{"compound": "FeN", "space_group": "I4/mmm", "method": "PBEsol", "density [g/cm³]": 7.177, "mean distance to the nearest neighbour [Å]": 2.003, "lattice constant a [Å]": 2.840, "lattice constant c [Å]": 4.007, "mean distance from the Fe site to its 6 nearest neighbours [Å]": 2.007}
{"compound": "In4Ga3AlAs8", "space_group": "P-4m2, No. 115", "method": "r2SCAN", "density [g/cm³]": 5.266, "mean distance to the nearest neighbour [Å]": 2.516, "lattice constant a [Å]": 4.157, "lattice constant c [Å]": 23.62, "mean distance from the As site to its 4 nearest neighbours [Å]": 2.552}
{"compound": "Cu2CdSiS4", "space_group": "Ama2, No. 40", "method": "r2SCAN", "density [g/cm³]": 4.117, "mean distance to the nearest neighbour [Å]": 2.214, "lattice constant a [Å]": 7.530, "lattice constant b [Å]": 7.473, "lattice constant c [Å]": 11.35, "experiment": "Cu2CdSiS4 (orthorhombic, Pmn21): density = 4.27 g/cm³ (X-ray density)"}
{"compound": "Ti2ZrO6", "space_group": "P-3m1, No. 164", "method": "PBEsol", "density [g/cm³]": 5.375, "mean distance to the nearest neighbour [Å]": 2.044, "lattice constant a [Å]": 3.486, "lattice constant c [Å]": 8.304, "mean distance from the Ti site to its 8 nearest neighbours [Å]": 2.088, "experiment": "Ti2ZrO6 (srilankite, Pbcn): density = 4.77 g/cm³"}
{"compound": "V2AuAl", "space_group": "I4/mmm, No. 139", "method": "r2SCAN", "density [g/cm³]": 9.422, "mean distance to the nearest neighbour [Å]": 2.593, "lattice constant a [Å]": 3.667, "lattice constant c [Å]": 8.539, "mean distance from the V site to its 12 nearest neighbours [Å]": 2.741}
{"compound": "PdFe2CoNi", "space_group": "P4mm, No. 99", "method": "PBEsol", "density [g/cm³]": 9.501, "mean distance to the nearest neighbour [Å]": 2.462, "lattice constant a [Å]": 2.691, "lattice constant c [Å]": 16.21, "mean distance from the Pd site to its 12 nearest neighbours [Å]": 2.697}
{"compound": "ClI", "space_group": "P2_1/c, No. 14", "method": "r2SCAN+D3(BJ)", "density [g/cm³]": 3.902, "mean distance to the nearest neighbour [Å]": 2.594, "lattice constant a [Å]": 7.219, "lattice constant b [Å]": 5.092, "lattice constant c [Å]": 7.518, "β of the conventional cell [°]": 90.01, "experiment": "ClI (α, P21/c): density = 3.86 g/cm³ (273 K)"}
{"compound": "PtAgRu6", "space_group": "P4/mmm, No. 123", "method": "r2SCAN", "density [g/cm³]": 13.38, "mean distance to the nearest neighbour [Å]": 2.690, "lattice constant a [Å]": 3.831, "lattice constant c [Å]": 7.688, "mean distance from the Ru site to its 12 nearest neighbours [Å]": 2.712}
{"compound": "RbCrTe2O8", "space_group": "P-3, No. 147", "method": "r2SCAN", "density [g/cm³]": 4.280, "mean distance to the nearest neighbour [Å]": 1.941, "lattice constant a [Å]": 5.156, "lattice constant c [Å]": 8.772, "mean distance from the Te site to its 4 nearest neighbours [Å]": 1.828}
{"compound": "NiSbSe4", "space_group": "C2/m", "method": "rVV10", "density [g/cm³]": 5.893, "mean distance to the nearest neighbour [Å]": 2.534, "lattice constant a [Å]": 11.34, "lattice constant b [Å]": 3.795, "lattice constant c [Å]": 6.585, "β of the conventional cell [°]": 99.13}
{"compound": "Pd2Cd", "space_group": "P6_3/mmc, No. 194", "method": "r2SCAN", "density [g/cm³]": 10.84, "mean distance to the nearest neighbour [Å]": 2.677, "lattice constant a [Å]": 4.583, "lattice constant c [Å]": 5.478, "mean distance from the Cd site to its 11 nearest neighbours [Å]": 2.845}
{"compound": "SnSSe", "space_group": "C2/m", "method": "r2SCAN+D3(BJ)", "density [g/cm³]": 5.159, "mean distance to the nearest neighbour [Å]": 2.614, "lattice constant a [Å]": 13.77, "lattice constant b [Å]": 3.746, "lattice constant c [Å]": 6.472, "β of the conventional cell [°]": 117.6}
{"compound": "Ni3GeTe4", "space_group": "I-42m, No. 121", "method": "r2SCAN", "density [g/cm³]": 6.472, "mean distance to the nearest neighbour [Å]": 2.485, "lattice constant a [Å]": 5.798, "lattice constant c [Å]": 11.59, "mean distance from the Ni site to its 4 nearest neighbours [Å]": 2.459}
{"compound": "Nb2SN", "space_group": "P63/mmc", "method": "PBEsol", "density [g/cm³]": 7.298, "mean distance to the nearest neighbour [Å]": 2.275, "lattice constant a [Å]": 3.278, "lattice constant c [Å]": 11.34, "mean distance from the N site to its 6 nearest neighbours [Å]": 2.167}
{"compound": "MnNi2Co3", "space_group": "C2/m, No. 12", "method": "PBEsol", "density [g/cm³]": 9.206, "mean distance to the nearest neighbour [Å]": 2.440, "lattice constant a [Å]": 7.838, "lattice constant b [Å]": 3.449, "lattice constant c [Å]": 4.931, "β of the conventional cell [°]": 109.1}
{"compound": "Hf2AlN", "space_group": "R-3m, No. 166", "method": "r2SCAN", "density [g/cm³]": 10.59, "mean distance to the nearest neighbour [Å]": 2.410, "lattice constant a [Å]": 3.168, "lattice constant c [Å]": 21.54, "mean distance from the Al site to its 12 nearest neighbours [Å]": 3.059}
{"compound": "Nb4GaTe8", "space_group": "F-43m, No. 216", "method": "r2SCAN", "density [g/cm³]": 6.830, "mean distance to the nearest neighbour [Å]": 2.693, "lattice constant a [Å]": 11.24, "mean distance from the Te site to its first shell of neighbours [Å]": 2.702}
{"compound": "Co6BSnPb", "space_group": "P4_2/mmc, No. 131", "method": "PBEsol", "density [g/cm³]": 10.78, "mean distance to the nearest neighbour [Å]": 2.109, "lattice constant a [Å]": 5.322, "lattice constant c [Å]": 7.512}
{"compound": "CoRuAl6", "space_group": "R3m", "method": "PBEsol", "density [g/cm³]": 4.564, "mean distance to the nearest neighbour [Å]": 2.641, "lattice constant a [Å]": 2.784, "lattice constant c [Å]": 52.33, "mean distance from the Ru site to its 12 nearest neighbours [Å]": 2.664}
{"compound": "Tl2Te5", "space_group": "Cmc21", "method": "r2SCAN+rVV10", "density [g/cm³]": 6.992, "mean distance to the nearest neighbour [Å]": 2.971, "lattice constant a [Å]": 4.470, "lattice constant b [Å]": 16.75, "lattice constant c [Å]": 13.28, "mean distance from the Tl site to its 4 nearest neighbours [Å]": 3.140}
{"compound": "K5PtAgO2", "space_group": "P4/mmm, No. 123", "method": "r2SCAN", "density [g/cm³]": 3.380, "mean distance to the nearest neighbour [Å]": 2.570, "lattice constant a [Å]": 5.323, "lattice constant c [Å]": 9.197, "mean distance from the Ag site to its 12 nearest neighbours [Å]": 3.781}
{"compound": "Nb3WCo2Ge3", "space_group": "Amm2, No. 38", "method": "PBEsol", "density [g/cm³]": 10.15, "mean distance to the nearest neighbour [Å]": 2.464, "lattice constant a [Å]": 3.605, "lattice constant b [Å]": 11.04, "lattice constant c [Å]": 6.563, "mean distance from the Nb site to its 11 nearest neighbours [Å]": 2.801}
{"compound": "Ge2Si", "space_group": "P-62m", "method": "r2SCAN", "density [g/cm³]": 5.370, "mean distance to the nearest neighbour [Å]": 2.683, "lattice constant a [Å]": 7.091, "lattice constant c [Å]": 3.693, "mean distance from the Ge site to its first shell of neighbours [Å]": 2.890}
{"compound": "Na3ScF6", "space_group": "Fm-3m, No. 225", "method": "HSE06", "density [g/cm³]": 2.592, "mean distance to the nearest neighbour [Å]": 2.209, "lattice constant a [Å]": 8.359, "mean distance from the Na site to its first shell of neighbours [Å]": 2.801, "experiment": "Na3ScF6 (β, P21/c): density = 2.87 g/cm³ (X-ray density, X-ray diffraction)"}
{"compound": "TiIrCoCu", "space_group": "Pmmm, No. 47", "method": "PBEsol", "density [g/cm³]": 12.03, "mean distance to the nearest neighbour [Å]": 2.580, "lattice constant a [Å]": 3.545, "lattice constant b [Å]": 3.750, "lattice constant c [Å]": 3.766, "mean distance from the Ir site to its 12 nearest neighbours [Å]": 2.608}
{"compound": "Ni2AlB2", "space_group": "Cmmm, No. 65", "method": "PBEsol", "density [g/cm³]": 6.065, "mean distance to the nearest neighbour [Å]": 2.017, "lattice constant a [Å]": 2.972, "lattice constant b [Å]": 11.03, "lattice constant c [Å]": 2.773, "mean distance from the Ni site to its 6 nearest neighbours [Å]": 2.160}
{"compound": "C20H13Br2Sb", "space_group": "P-1", "method": "HSE06+D3", "density [g/cm³]": 1.994, "mean distance to the nearest neighbour [Å]": 1.214, "lattice constant a [Å]": 9.725, "lattice constant b [Å]": 10.42, "lattice constant c [Å]": 10.16, "mean distance from the Sb site to its 3 nearest neighbours [Å]": 2.150}
{"compound": "HfPd3", "space_group": "Pm-3m, No. 221", "method": "r2SCAN", "density [g/cm³]": 13.12, "mean distance to the nearest neighbour [Å]": 2.813, "lattice constant a [Å]": 3.979, "mean distance from the Hf site to its 12 nearest neighbours [Å]": 2.813}
{"compound": "WCuAl", "space_group": "Imma, No. 74", "method": "r2SCAN", "density [g/cm³]": 11.39, "mean distance to the nearest neighbour [Å]": 2.533, "lattice constant a [Å]": 4.775, "lattice constant b [Å]": 4.957, "lattice constant c [Å]": 6.761, "mean distance from the W site to its 16 nearest neighbours [Å]": 2.868}
{"compound": "Fe3Co2Pd", "space_group": "P-3m1", "method": "r2SCAN", "density [g/cm³]": 8.794, "mean distance to the nearest neighbour [Å]": 2.453, "lattice constant a [Å]": 4.102, "lattice constant c [Å]": 5.076, "mean distance from the Pd site to its 8 nearest neighbours [Å]": 2.559}
{"compound": "Ba2SiOSe3", "space_group": "P2_1/m, No. 11", "method": "HSE06", "density [g/cm³]": 4.278, "mean distance to the nearest neighbour [Å]": 2.254, "lattice constant a [Å]": 6.806, "lattice constant b [Å]": 7.033, "lattice constant c [Å]": 9.308, "β of the conventional cell [°]": 104.5}
{"compound": "HfVCo2B6", "space_group": "C2/m, No. 12", "method": "r2SCAN", "density [g/cm³]": 8.143, "mean distance to the nearest neighbour [Å]": 1.918, "lattice constant a [Å]": 17.60, "lattice constant b [Å]": 3.156, "lattice constant c [Å]": 6.052, "β of the conventional cell [°]": 90.06}